Calculated properties

Calculations on a recoiling O atom in InGaZnO4 (layered, Ga/Zn-ordered structure, axes b < a < c, bonded to 3 In and 1 Zn, 182-atom cell at 0 K, kicked along [-0.74 1 -0.52], 51° from pointing at a bonded neighbour, on a line that passes 0.7 Å from the Ga atom 3.8 Å ahead, one trajectory after a recoil of 17.2 eV) with r2SCAN molecular dynamics yield a final distance of the struck atom from its site of 2.5 Å.